crystal  space group  system  method  result
LiEuAs  P63/mmc  -  GGA-PBE  formation energy from the elements -1.05 eV/atom
InTaS3I  Pca21  -  r²SCAN+rVV10  D_calc 5.14 g/cm^3; decomposition energy ΔEd (compound minus competing phases) 48 meV per atom; cohesive energy 4.52 eV/atom; D(EF) 0.31 per eV per atom
ThAsN  P4/nmm  NM calculation  r²SCAN+rVV10  D_calc 8.48 g/cm^3; cohesive energy 6.27 eV/atom; D(EF) 0.224 per eV per atom
LiScAs2O7  C2  -  r2SCAN meta-GGA  theoretical energy band gap 4.65 eV